| Compound | Symmetry | Theory | V-number | Difference in optical absorption threshold between polarizations [eV] | Independent-particle electronic dielectric constant | Maximum theoretical power conversion efficiency (PCE) of a solar absorber layer 500 nm thick [%] | Absorption coefficient at 589 nm [per μm] |
|---|---|---|---|---|---|---|---|
| rhombohedral PSN | R3 | r2SCAN with independent particles and HSE06's gap | 20.9 | 0.00 | 5.62 | 0.0 | 0.00 |
| mercury(I) tungstate | C2/c | r2SCAN with independent particles and HSE06's gap | 12.2 | 0.21 | 5.21 | 1.2 | 0.00 |
| Ti5HfO12 | Cmmm | r2SCAN with independent particles and HSE06's gap | 18.0 | 0.07 | 5.59 | 0.1 | 0.00 |
| ordered Mg0.5Hg0.5O | R-3m | r2SCAN with independent particles and HSE06's gap | 17.3 | 0.16 | 4.94 | 0.2 | 0.00 |